DFT results

Calculations on a P-for-O substitution (P_O) in ordered Hf0.5Zr0.5O2 [#2] (chemically ordered alloy, 2i lattice site, neighbour shell of 1 Hf, 2 Zr and 1 O with mean radius 2.20 Å, chemical potential limit most favourable to the defect (P: 0 eV, O: -3.99 eV, pure elements taken as zero)) with r²SCAN with HSE06 band edges (remark: an unsure finite-size correction; not checked against measurements) yield a formation energy with Fermi level at valence band top (charge +7) of -13.56 eV and a formation energy with Fermi level at valence band top (charge +6) of -10.78 eV.

With r²SCAN with HSE06 band edges, we obtain for an interstitial Si atom (Si_i) in zinc-blende ZnS [#216] (under the most favourable growth conditions for the dopant, Δμ_Si = 0 eV relative to the elemental phase) (remark: a lower state may be missing; an unsure finite-size correction; not checked against measurements) a formation energy with Fermi level at valence band top (charge +3) of 0.76 eV.

Calculations on K on As's site in monoclinic As2Se3 [P21/c] (on the 4e site with 3 Se neighbours at a mean 2.42 Å, in the growth that favours it most, with chemical potentials relative to the elements of -2.52 eV for K and -0.34 eV for As) with r²SCAN+rVV10 with HSE06 band edges (remark: not checked against measurements) yield a formation energy with Fermi level at valence band top (charge 0) of 1.00 eV, a formation energy with Fermi level at valence band top (charge -2) of 3.54 eV and a formation energy with Fermi level in mid gap of 1.00 eV.

With r²SCAN+rVV10 with HSE06 band edges, we obtain for a Sb-for-Ge substitution (Sb_Ge) in ordered GeSe0.25S0.75 [#2] (ordered alloy, 2i site, 3 S neighbors at 2.44 Å on average, most favorable growth conditions for the defect, Δμ_Sb = 0 eV, Δμ_Ge = 0 eV relative to the elements) (remark: not checked against measurements) a formation energy with Fermi level at valence band top (charge +1) of -0.22 eV, a formation energy with Fermi level at valence band top (charge 0) of 1.25 eV, a formation energy with Fermi level at valence band top (charge -1) of 2.13 eV and a formation energy with Fermi level in mid gap of 0.59 eV.

Calculations on a Pt-for-Sn substitution (Pt_Sn) in rutile tin(IV) oxide [#136] (under the most favourable growth conditions for the dopant, Δμ_Pt = 0 eV and Δμ_Sn = -3.41 eV relative to the elemental phases) with r²SCAN with HSE06 band edges (remark: not checked against measurements) yield a formation energy with Fermi level at valence band top (charge +1) of -0.74 eV, a formation energy with Fermi level at valence band top (charge 0) of 0.48 eV and a formation energy with Fermi level in mid gap of 0.48 eV.

Calculations on a N-for-P substitution (N_P) in ordered In0.25Al0.75P [#215] (chemically ordered alloy, growth conditions giving the lowest formation energy, Δμ(N) = -1.76 eV, Δμ(P) = 0 eV with respect to elemental N and P) with r²SCAN with HSE06 band edges (remark: the defect may not keep this charge in a larger cell; not checked against measurements) yield a formation energy with Fermi level at valence band top (charge -1) of 4.82 eV.

Calculations on vanadium (V, which isn't a vacancy) on B's site in Al7BN8 [Cm] (an ordered alloy, in the growth that favours it most, with chemical potentials relative to the elements of -1.68 eV for V and -1.72 eV for B) with r²SCAN with HSE06 band edges (remark: the host itself is unstable; the chemical potentials are unsure; not checked against measurements) yield a formation energy with Fermi level at valence band top (charge +2) of -4.80 eV, a formation energy with Fermi level at valence band top (charge +1) of -3.29 eV, a formation energy with Fermi level at valence band top (charge 0) of -1.05 eV, a formation energy with Fermi level at valence band top (charge -1) of 3.13 eV, a formation energy with Fermi level at valence band top (charge -2) of 8.54 eV and a formation energy with Fermi level in mid gap of -1.05 eV.

With r²SCAN+rVV10 with HSE06 band edges, we obtain for a Sb-for-Bi substitution (Sb_Bi) in tellurobismuthite (dibismuth tritelluride) (under the most favourable growth conditions for the dopant, Δμ_Sb = 0 eV and Δμ_Bi = -0.34 eV relative to the elemental phases) (remark: the defect may not keep this charge in a larger cell; not checked against measurements) a formation energy with Fermi level at valence band top (charge -2) of 2.67 eV.

Calculations on a Re-for-Cd substitution (Re_Cd) in ordered Mg0.75Cd0.25Te [#215] (chemically ordered alloy, growth conditions giving the lowest formation energy, Δμ(Re) = 0 eV, Δμ(Cd) = -0.78 eV with respect to elemental Re and Cd) with r²SCAN+rVV10 with HSE06 band edges (remark: an unsure finite-size correction; not checked against measurements) yield a formation energy with Fermi level at valence band top (charge +3) of 2.15 eV.

Calculations on Hf on Si's site in ZrSiO4 [I41/amd] (in the growth that favours it most, with chemical potentials relative to the elements of -2.12 eV for Hf and -0.02 eV for Si) with r²SCAN with HSE06 band edges (remark: not converged with the cell's size; not checked against measurements) yield a formation energy with Fermi level at valence band top (charge +3) of 0.67 eV, a formation energy with Fermi level at valence band top (charge 0) of 2.88 eV and a formation energy with Fermi level in mid gap of 2.88 eV.

Calculations on a Pd-for-In substitution (Pd_In) in InSb (indium monoantimonide) (under the most favourable growth conditions for the dopant, Δμ_Pd = -0.9 eV and Δμ_In = -0.33 eV relative to the elemental phases) with r²SCAN+rVV10 with HSE06 band edges (remark: an unsure finite-size correction; not checked against measurements) yield a formation energy with Fermi level at valence band top (charge 0) of 2.33 eV and a formation energy with Fermi level in mid gap of 2.33 eV.

Calculations on interstitial Co in HfSiO4 [I41/amd] (in the growth that favours it most, with chemical potentials relative to the elements of 0 eV for Co) with r²SCAN with HSE06 band edges (remark: a lower state may be missing; not converged with the cell's size; an unsure finite-size correction; not checked against measurements) yield a formation energy with Fermi level at valence band top (charge +4) of -4.76 eV.

With HSE06 hybrid DFT, we obtain for interstitial Ag in B-Nb2O5 [C2/c] (with the pure elements as reservoirs) (remark: a lower state may be missing; an unsure finite-size correction; not checked against measurements) a formation energy with Fermi level at valence band top (charge +5) of -4.45 eV.

With r²SCAN with HSE06 band edges, we obtain for Ni on Mg's site in MgZn7Se8 [F-43m] (an ordered alloy, in the growth that favours it most, with chemical potentials relative to the elements of -0.33 eV for Ni and -2.55 eV for Mg) (remark: not checked against measurements) a formation energy with Fermi level at valence band top (charge +2) of 0.46 eV, a formation energy with Fermi level at valence band top (charge +1) of -0.06 eV, a formation energy with Fermi level at valence band top (charge 0) of 0.35 eV, a formation energy with Fermi level at valence band top (charge -1) of 2.32 eV, a formation energy with Fermi level at valence band top (charge -2) of 5.61 eV and a formation energy with Fermi level in mid gap of 0.35 eV.

Calculations on a Mn-for-Al substitution (Mn_Al) in ordered AlSb0.75As0.25 [#215] (chemically ordered alloy, growth conditions giving the lowest formation energy, Δμ(Mn) = -0.43 eV, Δμ(Al) = -0.3 eV with respect to elemental Mn and Al) with r²SCAN+rVV10 with HSE06 band edges (remark: not checked against measurements) yield a formation energy with Fermi level at valence band top (charge +1) of 1.26 eV, a formation energy with Fermi level at valence band top (charge -1) of 1.58 eV and a formation energy with Fermi level in mid gap of 0.86 eV.

With r²SCAN+rVV10 with HSE06 band edges + a hydrogenic model with r²SCAN's band mass, we obtain for an I-for-Te substitution (I_Te) in BiSbTe3 [#10] (ordered-alloy host, defect on the 2n Wyckoff position with 1 Sb and 2 Bi neighbours (mean distance 3.04 Å), growth extreme that favours the defect, μ_I − μ_I(elemental) = -1.06 eV, μ_Te − μ_Te(elemental) = -0.22 eV) (remark: an unsure finite-size correction; not checked against measurements) a formation energy with Fermi level at valence band top (charge 0) of 1.09 eV.

Calculations on an interstitial Au atom (Au_i) in PbZrO3 (lead(II) zirconate) [#55] (under the most favourable growth conditions for the dopant, Δμ_Au = 0 eV relative to the elemental phase) with r²SCAN with HSE06 band edges (remark: a lower state may be missing; not checked against measurements) yield a formation energy with Fermi level at valence band top (charge +3) of -1.30 eV, a formation energy with Fermi level at valence band top (charge +2) of -0.02 eV, a formation energy with Fermi level at valence band top (charge +1) of 0.94 eV, a formation energy with Fermi level at valence band top (charge 0) of 4.12 eV, a formation energy with Fermi level at valence band top (charge -1) of 6.33 eV and a formation energy with Fermi level in mid gap of 2.87 eV.

With r²SCAN with HSE06 band edges, we obtain for K on Al's site in MgAl2O4 spinel [Fd-3m] (in the growth that favours it most, with chemical potentials relative to the elements of -2.28 eV for K and -6.77 eV for Al) (remark: not converged with the cell's size; not checked against measurements) a formation energy with Fermi level at valence band top (charge -2) of 11.04 eV and a formation energy with Fermi level in mid gap of 3.85 eV.

Calculations on a Si-for-O substitution (Si_O) in rhombohedral lanthanum aluminium oxide [#167] (under the most favourable growth conditions for the dopant, Δμ_Si = -0.15 eV and Δμ_O = -5.33 eV relative to the elemental phases) with r²SCAN with HSE06 band edges (remark: an unsure finite-size correction; not checked against measurements) yield a formation energy with Fermi level at valence band top (charge +6) of -11.20 eV, a formation energy with Fermi level at valence band top (charge +5) of -7.68 eV, a formation energy with Fermi level at valence band top (charge +4) of -6.12 eV and a formation energy with Fermi level in mid gap of 4.51 eV.

With r²SCAN+rVV10 with HSE06 band edges, we obtain for an interstitial Cu atom (Cu_i) in galena (lead monosulfide) [#225] (under the most favourable growth conditions for the dopant, Δμ_Cu = 0 eV relative to the elemental phase) (remark: a lower state may be missing; not checked against measurements) a formation energy with Fermi level at valence band top (charge +1) of 0.56 eV and a formation energy with Fermi level in mid gap of 0.97 eV.

Calculations on interstitial N in rutile GeO2 [P42/mnm] (with the pure elements as reservoirs) with HSE06 hybrid DFT (remark: a lower state may be missing; not checked against measurements) yield a formation energy with Fermi level at valence band top (charge +3) of 1.37 eV.

Calculations on Sb on P's site in Ga3AlP4 [P-43m] (an ordered alloy, in the growth that favours it most, with chemical potentials relative to the elements of 0 eV for Sb and -0.58 eV for P) with r²SCAN with HSE06 band edges (remark: not checked against measurements) yield a formation energy with Fermi level at valence band top (charge 0) of 0.64 eV and a formation energy with Fermi level in mid gap of 0.64 eV.

With r²SCAN with HSE06 band edges, we obtain for Ag at the Be position in wurtzite beryllium monoxide (under the most favourable growth conditions for the dopant, Δμ_Ag = 0 eV and Δμ_Be = -4.85 eV relative to the elemental phases) (remark: not converged with the cell's size; an unsure finite-size correction; not checked against measurements) a formation energy with Fermi level at valence band top (charge -3) of 26.12 eV.

With r²SCAN with HSE06 band edges, we obtain for interstitial Pt in wurtzite ZnO [P63mc] (in the growth that favours it most, with chemical potentials relative to the elements of 0 eV for Pt) (remark: a lower state may be missing; not checked against measurements) a formation energy with Fermi level at valence band top (charge +1) of 2.75 eV, a formation energy with Fermi level at valence band top (charge 0) of 4.28 eV and a formation energy with Fermi level in mid gap of 4.03 eV.

Calculations on interstitial Pt in ferroelectric LiTaO3 [R3c] (in the growth that favours it most, with chemical potentials relative to the elements of 0 eV for Pt) with r²SCAN with HSE06 band edges (remark: a lower state may be missing; the guest may have taken a host atom's site; not checked against measurements) yield a formation energy with Fermi level at valence band top (charge +2) of -1.79 eV.

With HSE06 hybrid DFT, we obtain for an interstitial Cr atom (Cr_i) in alpha-germanium(II) selenide [#62] (atoms exchanged with reservoirs of the pure elements) (remark: a lower state may be missing; a hybrid suits this metal reservoir poorly; not checked against measurements) a formation energy with Fermi level at valence band top (charge +2) of -0.55 eV, a formation energy with Fermi level at valence band top (charge +1) of 0.07 eV and a formation energy with Fermi level at valence band top (charge -1) of 2.36 eV.

With HSE06 hybrid DFT, we obtain for a Ga-for-Sb substitution (Ga_Sb) in stibnite diantimony trisulfide [#62] (4c site, 5 sulfur neighbours, average distance 2.70 Å, chemical potentials fixed at the pure-element values) (remark: a lower state may be missing; not checked against measurements) a formation energy with Fermi level at valence band top (charge -2) of 2.49 eV.

Calculations on a Be-for-Sc substitution (Be_Sc) in cubic scandium sesquioxide [#206] (Wyckoff position 24d, 6-fold coordinated by O, mean distance 2.12 Å, chemical potentials at the lowest formation energy: Δμ(Be) = -4.85 eV, Δμ(Sc) = -8.01 eV (referenced to the elements)) with r²SCAN with HSE06 band edges + a polaron self-interaction correction (remark: not checked against measurements) yield a formation energy with Fermi level at valence band top (charge 0) of 3.13 eV.

Calculations on Ir on In's site in InAl3As4 [P-43m] (an ordered alloy, in the growth that favours it most, with chemical potentials relative to the elements of -1.11 eV for Ir and -0.49 eV for In) with r²SCAN with HSE06 band edges (remark: not checked against measurements) yield a formation energy with Fermi level at valence band top (charge +2) of 2.05 eV, a formation energy with Fermi level at valence band top (charge +1) of 2.35 eV, a formation energy with Fermi level at valence band top (charge 0) of 3.22 eV, a formation energy with Fermi level at valence band top (charge -1) of 4.43 eV, a formation energy with Fermi level at valence band top (charge -2) of 6.60 eV and a formation energy with Fermi level at valence band top (charge -3) of 8.74 eV.

Calculations on N on Se's site in rhombohedral Bi2Se3 [R-3m] (on the 6c site with 3 Bi neighbours at a mean 2.85 Å, with the pure elements as reservoirs) with HSE06 hybrid DFT (remark: an unsure finite-size correction; not checked against measurements) yield a formation energy with Fermi level at valence band top (charge +5) of 3.09 eV.

With HSE06 hybrid DFT, we obtain for a Pd-for-Ba substitution (Pd_Ba) in tetragonal barium metatitanate (atoms exchanged with reservoirs of the pure elements) (remark: the perfect host is probably unstable at 0 K; a hybrid suits this metal reservoir poorly; not checked against measurements) a formation energy with Fermi level at valence band top (charge -2) of 12.51 eV.

With r²SCAN with HSE06 band edges, we obtain for a Pd-for-B substitution (Pd_B) in c-boron nitride (under the most favourable growth conditions for the dopant, Δμ_Pd = 0 eV and Δμ_B = -1.6 eV relative to the elemental phases) (remark: not converged with the cell's size; an unsure finite-size correction; not checked against measurements) a formation energy with Fermi level at valence band top (charge +3) of 8.41 eV, a formation energy with Fermi level at valence band top (charge +2) of 8.05 eV and a formation energy with Fermi level at valence band top (charge -3) of 24.30 eV.